DFT results

Calculations on AgCu6Si (P-6m2, #187) with AM05 yield a volume of 12 A^3/atom. Calculations on Rh3NiGa2 (P-3m1) with DFT (r2SCAN) (remark: doubtful: two programs disagree under PBEsol) yield a magnetic moment of 0.3 μB/atom. Calculations on Al4Pt4Ta3V (P-43m, #215) with PET-OMat-S (machine-learned potential) yield a formation energy from the elements of -0.7 eV/atom. With MACE-MPA-0 (machine-learned potential), we obtain for Y4ZrSc3P4 (C2/m) an aggregate shear-wave velocity VS of 3.381 km s⁻¹ and a Debye characteristic temperature from elastic data of 406.3 K. With HISS, we obtain for Ag2AuBaMg (Imm2, #44) a volume of 26 A^3/atom. With DFT (r2SCAN), we obtain for GaInN4Sc2 (R3m, #160) a total (electronic + ionic) dielectric constant of 46. With hybrid DFT (HSE06), we obtain for AuCa2Zn3 (Cm, #8) (remark: doubtful: it includes the strain energy of another functional's geometry) a formation energy from the elements of -0.4 eV/atom. With hybrid DFT (HSE06), we obtain for CdHgZn2Se4 (Cm) a calculated band gap of 1.3 eV. With DFT (LDA), we obtain for Cl2SZn2 (P-3m1, #164) an effective mass of electrons of 0.34 m0. With DFT (r2SCAN), we obtain for Al5Mo3Ni3Ti (Cmm2, #35) a calculated density of 6.562 g/cm3, a mean nearest-neighbour (NN) spacing of 2.531 Å, a unit cell dimension a of 3.979 Å, a length of lattice vector b of 11.85 Å, a c-axis length of 6.943 Å and an avg. distance from Ti to its 14 NNs of 2.823 Å. With hybrid DFT (HSE06), we obtain for K3Nb2O8Sc (P-3m1, #164) a calculated Eg (direct) of 5.708 eV. With WC, we obtain for Mg4RbSr (F-43m, #216) (lattice parameters set to BaSrMg4 values) (remark: doubtful) an electronic density of states near the Fermi level (within about 0.2 eV) of 0.807 states/eV per atom. Calculations on Cd3HgSTe3 (P3m1, #156) (-1.5% [11-20] uniaxial strain) with r2SCAN+D4+SOC yield a volume of 32 A^3/atom. Calculations on B2PSb (R3m) (+3% biaxial strain in the (11-20) plane) with DFT (r2SCAN) yield a calculated Eg (direct) of 1.266 eV. With HLE16, we obtain for CaFr2I6Zn (P-3m1, #164) a harmonic average of the effective mass of holes over crystal directions of 1.726 m0. With DFT (r2SCAN), we obtain for AsBaCa8P5 (P1, #1) a harmonic average of the effective mass of holes over crystal directions of 0.741 m0, a Hill-averaged shear modulus GH of 22.38 GPa, a modulus of elasticity (Hill average) of 57.10 GPa, a maximum zone-centre vibrational frequency of the computational cell of 284.9 cm^-1, a ΔH_mix relative to BaCa8As6 (R-3) and BaCa8P6 (R-3) of 0.984 meV/atom and a Poisson's ratio (Voigt–Reuss–Hill average) of 0.276. With DFT (r2SCAN), we obtain for Ti3Sn (Pm-3n) (remark: without LO-TO splitting) a highest Γ-point phonon frequency of 326 cm^-1. Calculations on IrPt3Si2 (Cm, #8) with DFT (PBEsol) (remark: doubtful: it relaxed to a cell whose proportions differ from the given one's by over 8%) yield a direction-averaged ρλ of 16.23 10⁻¹⁶ Ω m², a basal-plane ρλ of 15.98 10⁻¹⁶ Ω m², a ρ0λ along c of 16.75 10⁻¹⁶ Ω m², a Poisson's ratio (Voigt–Reuss–Hill average) of 0.331, a polycrystalline longitudinal sound velocity of 4.922 km s⁻¹ and an aggregate shear-wave velocity VS of 2.477 km s⁻¹. Calculations on zinc-blende MnN (F-43m, #216) with DFT (r2SCAN) yield a unit cell dimension a of 4.231 Å, a calculated density of 6.045 g/cm3 and a mean nearest-neighbour (NN) spacing of 1.832 Å. With DFT (r2SCAN), we obtain for magnetite (Fe3O4) (Fd-3m) (-3% uniaxial strain along [001]) a lowest optical-branch frequency at the BZ center (negative for an imaginary mode) of 128.8 cm^-1. Calculations on Ir3RuSr8 (Pm-3m, #221) with DFT (r2SCAN) yield a volume of 31 A^3/atom. Calculations on La2GdAl3Te6 (P1) with hybrid DFT (HSE06) yield a calculated band gap of 0.5 eV. Calculations on Ba3GaO (Pm-3m) with PET-OMAD-S (machine-learned potential) yield a K0 of 35 GPa. With hybrid DFT (HSE06), we obtain for CSc2 (R-3m, #166) (lattice parameters set to Y2C values) an electronic density of states near the Fermi level (within about 0.2 eV) of 0.700 states/eV per atom and a mean Fermi speed of 2.866 10⁵ m/s.